Compound & System & Theory & Remark & Result \\
\hline
polar orthorhombic (Pca21) Hf$_{0.5}$Zr$_{0.5}$O$_2$ with Al on 6.25% of the cation sites and compensating vacancies on 1.56% of the O sites & lattice-matched to the polar phase's (111) plane under +2% biaxial strain, own minimum-energy orientation, cation disorder from a single Hf$_{15}$Zr$_{15}$Al$_2$O$_{63}$ SQS & r²SCAN & not checked against measurements & pseudocubic short-axis length 5.075 Å; intermediate pseudocubic lattice constant 5.083 Å; longest pseudocubic lattice parameter 5.292 Å \\
the gas-phase dissociative electron attachment e⁻ + B(OMe)3 → B(OMe)2⁻ + OCH3 & - & r2SCAN-D4//ωB97X-D3(BJ) & not checked against measurements & thermodynamic threshold energy at 0 K 5.13 eV \\